Within optB88-vdW//rev-vdW-DF2, CH2CH adsorbed on Mo(110) precovered with 8.0 O per nm² (1.12 nm² cell) (remark: the same calculation in rev-vdW-DF2 missed its lab check on clean surfaces; the layer rearranges into a higher form than its reference, and a lower one may exist; an adsorbed state may be short-lived) is found to have an adsorption energy relative to that on the clean surface (positive = destabilized) of 0.87 eV.
CH3/Ru(0001) with 1.3 EtCp nm⁻² preadsorbed (lateral cell area: 1.59 nm²) was studied in RPBE//rev-vdW-DF2 (remark: the same calculation in rev-vdW-DF2 missed its lab check on clean surfaces; the clean surface's cell may differ in width), where its adsorption energy relative to that on the clean surface (positive = destabilized) equals 0.14 eV.
NH2NH adsorbed on the (111) face of rhodium with an existing adlayer of 1.9 acac/nm² (1.57 nm² cell, acac: acetylacetonate) was studied in r²SCAN+rVV10//rev-vdW-DF2 (remark: the same calculation in rev-vdW-DF2 missed its lab check on clean surfaces; the slab's lower magnetic state isn't used; the clean surface's cell may differ in width), where its adsorption energy relative to that on the clean surface (positive = destabilized) equals -0.04 eV.